tantalum(III) nitride [P-6m2], self-supporting film (orientation (0001), thickness 1.3 nm), 9 atomic layers, Ta-terminated on both sides, ordered N adlayer of 6.7 atoms/nm² on the top surface | PBEsol on rescaled r²SCAN geometries (remark: not checked against measurements) | E$_{ads}$ per N atom (vs. ½ N$_{2}$, negative = exothermic, ZPE excluded) -2.52 eV
niobium monoarsenide [I4$_{1}$md], self-supporting film (orientation (112), thickness 0.68 nm), non-symmetric slab, 6 layers of atoms, niobium-terminated upper face decorated with ordered nitrogen adatoms at an areal density of 3.2 nm⁻² | RPBE on rescaled r²SCAN geometries (remark: not checked against measurements) | E$_{ads}$ per N atom (vs. ½ N$_{2}$, negative = exothermic, ZPE excluded) -0.99 eV
W [Im-3m], free-standing 1.12 nm thick (110) film, 5 atomic layers, with 7 N atoms/nm² adsorbed in an ordered layer on the top face | r²SCAN (remark: not checked against measurements) | E$_{ads}$ per N atom (vs. ½ N$_{2}$, negative = exothermic, ZPE excluded) -1.77 eV
niobium monophosphide [I4$_{1}$md], self-supporting film (orientation (100), thickness 0.67 nm), 4-atomic-layer slab, ordered N adsorption on the top side at a coverage of 2.6 × 10¹⁴ atoms/cm² | PBEsol on rescaled r²SCAN geometries (remark: not checked against measurements) | E$_{ads}$ per N atom (vs. ½ N$_{2}$, negative = exothermic, ZPE excluded) -1.59 eV
CuAl2 [I4/mcm], free-standing 1.12 nm thick (101) film, 18 atomic layers, both faces Al-terminated and cut 0.34 Å above the next Cu layer, with 4.3 N atoms/nm² adsorbed in an ordered layer on the top face | PBEsol on rescaled r²SCAN geometries (remark: not checked against measurements; partly reconstructed from the ideal cut; for the clean film: partly reconstructed from the ideal cut) | E$_{ads}$ per N atom (vs. ½ N$_{2}$, negative = exothermic, ZPE excluded) -0.86 eV